Q: What does transition-state theory with Eckart tunneling on CCSD(T)//ωB97X-D3(BJ) give for the gas-phase oxidative addition RhCp(CO) + H2S → RhHCp(SH)(CO) (remark: the same calculation in ωB97M-V missed its lab check on rates; in ωB97M-V at 300 °C it's limited by collisions, so only an upper bound; overstated, as the saddle lies below the reactants; may be far slower at low pressure; its basis overbinds saddles with such heavy atoms, so the barrier is probably too low)?
A: The log₁₀ of the rate coefficient in cm³ molecule⁻¹ s⁻¹ at 100 °C in the high-pressure limit is -9.4, the log₁₀ of the rate coefficient in cm³ molecule⁻¹ s⁻¹ at 200 °C in the high-pressure limit is -9.3, the log₁₀ of the rate coefficient in cm³ molecule⁻¹ s⁻¹ at 300 °C in the high-pressure limit is -9.3 and the log₁₀ of the rate coefficient in cm³ molecule⁻¹ s⁻¹ at 400 °C in the high-pressure limit is -9.3.

Q: What does transition-state theory with Eckart tunneling on ωB97M-V//ωB97X-D3(BJ) give for the metathesis reaction IrCl(CO)$_3$ + Si$_2$H$_6$ → IrH(CO)$_3$ + SiH$_3$SiH$_2$Cl in the gas phase (remark: not checked against measurements)?
A: The log₁₀ of the rate coefficient in cm³ molecule⁻¹ s⁻¹ at 100 °C in the high-pressure limit is -19.8, the log₁₀ of the rate coefficient in cm³ molecule⁻¹ s⁻¹ at 200 °C in the high-pressure limit is -18.8, the log₁₀ of the rate coefficient in cm³ molecule⁻¹ s⁻¹ at 300 °C in the high-pressure limit is -18.1 and the log₁₀ of the rate coefficient in cm³ molecule⁻¹ s⁻¹ at 400 °C in the high-pressure limit is -17.6.

Task: estimate the transition-state theory with Eckart tunneling on ωB97M-V//ωB97X-D3(BJ) result for the gas-phase protolysis SiHCl2F + HF → SiHClF2 + HCl (remark: this method missed its lab check on rates).
Answer: log₁₀ of the rate coefficient in cm³ molecule⁻¹ s⁻¹ at 100 °C in the high-pressure limit -27.4, log₁₀ of the rate coefficient in cm³ molecule⁻¹ s⁻¹ at 200 °C in the high-pressure limit -24.4, log₁₀ of the rate coefficient in cm³ molecule⁻¹ s⁻¹ at 300 °C in the high-pressure limit -22.5 and log₁₀ of the rate coefficient in cm³ molecule⁻¹ s⁻¹ at 400 °C in the high-pressure limit -21.1

Task: estimate the transition-state theory with Eckart tunneling on ωB97M-V//ωB97X-D3(BJ) (ωB97X-V for some structures) result for the gas-phase reaction of Ni(acac)2 with HI to form Ni(acac)I and enol acetylacetone (Hacac: acetylacetone (enol), acac: acetylacetonate) (remark: this method missed its lab check on rates; a ground state's spin is unsure; overstated, as the saddle lies below the reactants).
Answer: log₁₀ of the rate coefficient in cm³ molecule⁻¹ s⁻¹ at 100 °C in the high-pressure limit -12.1, log₁₀ of the rate coefficient in cm³ molecule⁻¹ s⁻¹ at 200 °C in the high-pressure limit -12.3, log₁₀ of the rate coefficient in cm³ molecule⁻¹ s⁻¹ at 300 °C in the high-pressure limit -12.4 and log₁₀ of the rate coefficient in cm³ molecule⁻¹ s⁻¹ at 400 °C in the high-pressure limit -12.5

Q: What does transition-state theory with Eckart tunneling on r²SCAN-D4//ωB97X-D3(BJ) give for the metathesis reaction RuOF$_4$ + BCl$_3$ → RuOClF$_3$ + BCl$_2$F in the gas phase (remark: not checked against measurements; part of the path wasn't followed, so the barrier may be higher)?
A: The log₁₀ of the rate coefficient in cm³ molecule⁻¹ s⁻¹ at 100 °C in the high-pressure limit is -17.6, the log₁₀ of the rate coefficient in cm³ molecule⁻¹ s⁻¹ at 200 °C in the high-pressure limit is -16.9, the log₁₀ of the rate coefficient in cm³ molecule⁻¹ s⁻¹ at 300 °C in the high-pressure limit is -16.4 and the log₁₀ of the rate coefficient in cm³ molecule⁻¹ s⁻¹ at 400 °C in the high-pressure limit is -16.1.